Computed values

Within the study of adsorption in HSE06+D4 (starting from r²SCAN's structures), the (131) ScZr5N6 surface (space group C2/m, monoclinic) is found to have a HSE06-D4 Ead of O of -0.95 eV.

Within the study of adsorption in HSE06+D4 (starting from r²SCAN's structures), the (001) Ca6Pd5 surface (space group I4/mmm, tetragonal) (slab: large) is found to have a HSE06-D4 Ead of O of -2.22 eV.

The (10-1) surface of Sn4Te3S (space group P2/c) was studied in the study of adsorption in HSE06+D4 (starting from r²SCAN+rVV10's structures), where its HSE06-D4 Ead of O equals 1.53 eV, its HSE06-D4 Ead of S equals 0.33 eV and its ΔE_O* − ΔE_S* at the HSE06-D4 level equals 1.198 eV.

Within the study of adsorption in HSE06+D4 (starting from r²SCAN's structures), the (01-18) Hf4CN3 surface (space group R-3m, rhombohedral) is found to have a HSE06-D4 Ead of O of -1.24 eV.

The (210) face of titanium diphosphide (TiP2) (space group Pnma, orthorhombic) was studied in the study of adsorption in HSE06+D4 (starting from r²SCAN's structures), where its HSE06-D4 Ead of O equals -0.39 eV.

The (111) surface of Sc10Se19 (space group P42/n) was studied in the study of adsorption in HSE06+D4 (starting from r²SCAN+rVV10's structures), where its HSE06-D4 Ead of O equals 0.05 eV, its HSE06-D4 Ead of S equals -0.11 eV and its ΔE_O* − ΔE_S* at the HSE06-D4 level equals 0.162 eV.

The (11-20) surface of alpha-GeTe (space group R3m) was studied in the study of adsorption in HSE06+D4 (starting from r²SCAN+rVV10's structures), where its HSE06-D4 Ead of O equals 1.31 eV.

the (112) LaAg2Al2 surface (space group P4/nmm, tetragonal) was studied in the study of adsorption in HSE06+D4 (starting from r²SCAN's structures), where its HSE06-D4 Ead of O equals -2.27 eV.

Within the study of adsorption in HSE06+D4 (starting from r²SCAN+rVV10's structures), the (010) MgBe2Se3 surface (space group Cmc21, orthorhombic) is found to have a HSE06-D4 Ead of O of 1.32 eV, a HSE06-D4 Ead of S of 0.28 eV and a ΔE_O* − ΔE_S* at the HSE06-D4 level of 1.04 eV.

Within the study of adsorption in HSE06+D4 (starting from r²SCAN's structures), the (001) CuGa2AsS2 surface (space group I-4m2, tetragonal) (slab: large) is found to have a HSE06-D4 Ead of O of 2.03 eV, a HSE06-D4 Ead of S of 1.07 eV and a ΔE_O* − ΔE_S* at the HSE06-D4 level of 0.956 eV.

Within the study of adsorption in HSE06+D4 (starting from r²SCAN+rVV10's structures), the (001) BaLaCuTe3 surface (space group Pnma, orthorhombic) is found to have a HSE06-D4 Ead of O of 1.48 eV, a HSE06-D4 Ead of S of 0.02 eV and a ΔE_O* − ΔE_S* at the HSE06-D4 level of 1.461 eV.

Within the study of adsorption in HSE06+D4 (starting from r²SCAN's structures), the (010) ordered Hf0.5Ti1.5N surface (space group Amm2, orthorhombic) is found to have a HSE06-D4 Ead of O of -3.22 eV.

Within the study of adsorption in HSE06+D4 (starting from r²SCAN's structures), the (110) BeGeP2 surface (space group I-42d, tetragonal) is found to have a HSE06-D4 Ead of O of -0.16 eV, a HSE06-D4 Ead of S of -0.44 eV and a ΔE_O* − ΔE_S* at the HSE06-D4 level of 0.282 eV.

Within the study of adsorption in HSE06+D4 (starting from r²SCAN's structures), the (10-14) ScTaN2 surface (space group R-3m, rhombohedral) is found to have a HSE06-D4 Ead of O of -1.35 eV.

the (100) ZnIn2SnP4 surface (space group I-4, tetragonal) was studied in the study of adsorption in HSE06+D4 (starting from r²SCAN's structures), where its HSE06-D4 Ead of O equals 0.01 eV, its HSE06-D4 Ead of S equals -1.50 eV and its ΔE_O* − ΔE_S* at the HSE06-D4 level equals 1.507 eV.

the (0001) Mg2In2S5 surface (space group P-3m1, trigonal) was studied in the study of adsorption in HSE06+D4 (starting from r²SCAN's structures), where its HSE06-D4 Ead of O equals 2.79 eV, its HSE06-D4 Ead of S equals 1.89 eV and its ΔE_O* − ΔE_S* at the HSE06-D4 level equals 0.906 eV.

Within the study of adsorption in HSE06+D4 (starting from r²SCAN+rVV10's structures), the (102) surface of MgZn3Te4 (space group I-42m) is found to have a HSE06-D4 Ead of O of 1.51 eV, a HSE06-D4 Ead of S of 0.26 eV and a ΔE_O* − ΔE_S* at the HSE06-D4 level of 1.249 eV.

the (110) Nb3W surface (space group Fm-3m, cubic) was studied in the study of adsorption in HSE06+D4 (starting from r²SCAN's structures), where its HSE06-D4 Ead of O equals -2.41 eV.

Within the study of adsorption in HSE06+D4 (starting from r²SCAN's structures), the (0001) Sc4N3 surface (space group R-3m, rhombohedral) is found to have a HSE06-D4 Ead of O of -3.93 eV.

the (001) W2AlSi3 surface (space group P4mm, tetragonal) was studied in the study of adsorption in HSE06+D4 (starting from r²SCAN's structures), where its HSE06-D4 Ead of O equals -1.26 eV.

Within the study of adsorption in HSE06+D4 (starting from r²SCAN+rVV10's structures), the (102) AgMg2InTe4 surface (space group I-42m, tetragonal) is found to have a HSE06-D4 Ead of O of 0.91 eV, a HSE06-D4 Ead of S of 0.07 eV and a ΔE_O* − ΔE_S* at the HSE06-D4 level of 0.841 eV.

the (010) Sc2GeP surface (space group Cmcm, orthorhombic) was studied in the study of adsorption in HSE06+D4 (starting from r²SCAN's structures), where its HSE06-D4 Ead of O equals -1.48 eV, its HSE06-D4 Ead of S equals -2.08 eV and its ΔE_O* − ΔE_S* at the HSE06-D4 level equals 0.60 eV.

the (31-1) Sc2Ti2N3 surface (space group C2/m, monoclinic) was studied in the study of adsorption in HSE06+D4 (starting from r²SCAN's structures), where its HSE06-D4 Ead of O equals -3.11 eV.

the (102) Cu2GaAlTe4 surface (space group I-42m, tetragonal) was studied in the study of adsorption in HSE06+D4 (starting from r²SCAN+rVV10's structures), where its HSE06-D4 Ead of O equals 0.77 eV, its HSE06-D4 Ead of S equals 0.04 eV and its ΔE_O* − ΔE_S* at the HSE06-D4 level equals 0.731 eV.